Simulation summary

Formula	Symmetry	Case	Functional	Total oxygen spin population [electrons]	Total silicon spin population [electrons]	Total yttrium spin population [electrons]
quartz (SiO2)	P3221	Y-for-Si substitution, 0 charge state, S = 1/2, symmetry close to C1	DD-PBE0 on HSE06 geometries	1.01	0.00	0.00